{"formula": "Zn_2 on α-cristobalite SiO2(101) with 4.9 F/nm²", "case": "most stable configuration found, no reaction with the surface", "xc": "rev-vdW-DF2", "remark": "the same calculation in r2SCAN+rVV10 missed its lab check", "energy per atom to break the cluster up completely into isolated adatoms on the surface [eV]": 0.00, "reaction energy for cluster(N) → cluster(N−1) + isolated adatom, all adsorbed [eV]": 0.00, "energy per metal atom referenced to the bulk phase of the metal [eV]": 0.99, "Eb = (E_slab + n E_atom − E_cluster/slab)/n [eV]": 0.12}
{"formula": "adsorbed Fe cluster of size n = 6 on Co(0001)", "case": "most stable configuration found, no reaction with the surface", "xc": "RPBE", "remark": "the same calculation in r2SCAN+rVV10 missed its lab check", "energy per atom to break the cluster up completely into isolated adatoms on the surface [eV]": 0.31, "reaction energy for cluster(N) → cluster(N−1) + isolated adatom, all adsorbed [eV]": 0.43, "energy per metal atom referenced to the bulk phase of the metal [eV]": 0.53, "Eb = (E_slab + n E_atom − E_cluster/slab)/n [eV]": 3.74, "dissociation energy into adsorbed 4-atom and 2-atom clusters [eV]": 0.76, "dissociation energy into adsorbed 3-atom and 3-atom clusters [eV]": 0.71}
{"formula": "4-atom Bi cluster on the bare, p(2×2)-reconstructed Ge(100) surface with buckled dimers", "case": "most stable configuration found, no reaction with the surface", "xc": "r2SCAN+rVV10", "remark": "this method missed its lab check; may include a change of the surface itself", "energy per atom to break the cluster up completely into isolated adatoms on the surface [eV]": 0.58, "reaction energy for cluster(N) → cluster(N−1) + isolated adatom, all adsorbed [eV]": 1.05}
{"formula": "Re_3/CoSi2(111) (bare, Si-Co-Si-terminated)", "case": "most stable configuration found, no reaction with the surface", "xc": "r2SCAN+rVV10", "remark": "this method missed its lab check; rests on an intact structure that is metastable against reacting with the surface", "energy per atom to break the cluster up completely into isolated adatoms on the surface [eV]": -1.11, "reaction energy for cluster(N) → cluster(N−1) + isolated adatom, all adsorbed [eV]": 0.48, "energy per metal atom referenced to the bulk phase of the metal [eV]": 1.59, "Eb = (E_slab + n E_atom − E_cluster/slab)/n [eV]": 6.37}
{"formula": "a 2-atom Au cluster on bare β-Si3N4(0001)", "case": "lowest form found, unreacted with the surface", "xc": "PBEsol", "remark": "the same calculation in r2SCAN+rVV10 missed its lab check; the surface is metastable, as it has a lower form; the flat form isn't level", "energy per atom to break the cluster up completely into isolated adatoms on the surface [eV]": 0.42, "reaction energy for cluster(N) → cluster(N−1) + isolated adatom, all adsorbed [eV]": 0.84}
{"formula": "Re_5/C54-TiSi2(001) (bare)", "case": "most stable configuration found, no reaction with the surface", "xc": "r2SCAN+rVV10", "remark": "this method missed its lab check; rests on an intact structure that is metastable against reacting with the surface; the thin slab distorts; the surface is metastable, as it has a lower form", "energy per atom to break the cluster up completely into isolated adatoms on the surface [eV]": 0.87, "reaction energy for cluster(N) → cluster(N−1) + isolated adatom, all adsorbed [eV]": 0.62, "energy per metal atom referenced to the bulk phase of the metal [eV]": 1.48, "Eb = (E_slab + n E_atom − E_cluster/slab)/n [eV]": 6.48, "dissociation energy into adsorbed 3-atom and 2-atom clusters [eV]": 2.18}
{"formula": "a 2-atom Ru cluster on bare GaAs(110)", "case": "lowest form found, including any reaction with the surface", "xc": "r2SCAN+rVV10", "remark": "this method missed its lab check; an atom lies within the surface; it reacts with the surface, and a lower structure may well be missing", "energy per atom to break the cluster up completely into isolated adatoms on the surface [eV]": 0.84, "energy per metal atom referenced to the bulk phase of the metal [eV]": 1.55}
{"formula": "Zn_2 on single-layer WS2", "case": "most stable configuration found, no reaction with the surface", "xc": "rev-vdW-DF2", "remark": "the same calculation in r2SCAN+rVV10 missed its lab check", "energy per atom to break the cluster up completely into isolated adatoms on the surface [eV]": 0.04, "reaction energy for cluster(N) → cluster(N−1) + isolated adatom, all adsorbed [eV]": 0.08, "energy per metal atom referenced to the bulk phase of the metal [eV]": 0.92, "Eb = (E_slab + n E_atom − E_cluster/slab)/n [eV]": 0.19}
{"formula": "ZnO(10-10)-supported In_2 (clean surface, wurtzite phase)", "case": "most stable configuration found, no reaction with the surface", "xc": "r2SCAN+rVV10", "remark": "this method missed its lab check", "energy per atom to break the cluster up completely into isolated adatoms on the surface [eV]": -0.10, "reaction energy for cluster(N) → cluster(N−1) + isolated adatom, all adsorbed [eV]": -0.19, "Eb = (E_slab + n E_atom − E_cluster/slab)/n [eV]": 2.25}
{"formula": "Nb6 cluster adsorbed on clean ZrN(100)", "case": "most stable configuration found, no reaction with the surface", "xc": "PBEsol", "remark": "the same calculation in r2SCAN+rVV10 missed its lab check", "energy per atom to break the cluster up completely into isolated adatoms on the surface [eV]": 1.84, "reaction energy for cluster(N) → cluster(N−1) + isolated adatom, all adsorbed [eV]": 2.72, "energy per metal atom referenced to the bulk phase of the metal [eV]": 1.31, "dissociation energy into adsorbed 4-atom and 2-atom clusters [eV]": 1.71, "dissociation energy into adsorbed 3-atom and 3-atom clusters [eV]": 3.62}